DFT results

According to RPA, on RPBE's structures, the (101) surface of CdPd (space group P4/mmm, tetragonal) (sites: 1) has an E_ads(H) from the RPA of -0.22 eV.
According to RPA, on RPBE's structures, the (101) surface of L10 PdZn (space group P4/mmm) (sites: 2) has an E_ads(H) from the RPA of -0.23 eV.